Simulation summary

A V_{Hf}× center in ordered Hf0.5Zr0.5Se2 (space group I-4m2, No. 119) (calculated in a cell of 30 atoms) was studied in DFT-PBEsol, where its mean radial displacement of the defect's first coordination shell (positive outward) equals 0.012 Å and its maximum displacement of a host atom from its unrelaxed position equals 0.192 Å.
Within PBE+D3(BJ), a S_{Sn}× center (site 1 of 3) in TiSn3S5Se3 (space group P3m1, No. 156) (calculated in a cell of 36 atoms) is found to have a mean radial displacement of the defect's first coordination shell (positive outward) of -0.095 Å and a maximum displacement of a host atom from its unrelaxed position of 0.121 Å.
Within DFT-r2SCAN, an Al_{As}× center (site 6 of 6) in In2Ga3AlAs6 (space group P1, No. 1) (calculated in a cell of 24 atoms) is found to have a mean radial displacement of the defect's first coordination shell (positive outward) of 0.051 Å and a maximum displacement of a host atom from its unrelaxed position of 0.111 Å.
Within DFT-r2SCAN, a V_{C}× center (site 2 of 4) in NbSi3C4 (space group R3m, No. 160) (calculated in a cell of 32 atoms) is found to have a mean radial displacement of the defect's first coordination shell (positive outward) of -0.133 Å and a maximum displacement of a host atom from its unrelaxed position of 0.179 Å.
Within DFT-r2SCAN, a V_{Al}× center in AlB3P2Sb2 (space group Cmm2, No. 35) (calculated in a cell of 32 atoms) is found to have a mean radial displacement of the defect's first coordination shell (positive outward) of -0.243 Å and a maximum displacement of a host atom from its unrelaxed position of 0.379 Å.
A neutral Te vacancy in RbFeTe2 (space group C2/c) (32-atom cell) was studied in DFT-PBE, where its mean radial displacement of the defect's first coordination shell (positive outward) equals 0.478 Å and its maximum displacement of a host atom from its unrelaxed position equals 0.491 Å.
Within DFT-PBE, a neutral N vacancy (site 2 of 6) in InGa5N6 (space group P3m1) (36-atom cell) is found to have a mean radial displacement of the defect's first coordination shell (positive outward) of -0.032 Å and a maximum displacement of a host atom from its unrelaxed position of 0.099 Å.
Within PBE+D3(BJ), a V_{Se}× center in ZrSeTe (space group P-6m2, No. 187) (calculated in a cell of 24 atoms) is found to have a mean radial displacement of the defect's first coordination shell (positive outward) of 0.296 Å and a maximum displacement of a host atom from its unrelaxed position of 0.989 Å.